When O penetration into Ru(10-10) (the most weakly bound atom of an adsorbed layer of 4.3 O atoms/nm² (3 per cell), with the others left on the surface, from its most stable site on the surface to that up to 2.15 Å deep) is calculated with rev-vdW-DF2 (remark: not checked against measurements; rough, as the saddle is mainly a motion of other atoms; the saddle leads to a state with another adatom moved), the zero-point energy (ZPE) contribution to the activation barrier is -0.02 eV and the attempt frequency at 300 °C is 6.8e+12 s⁻¹.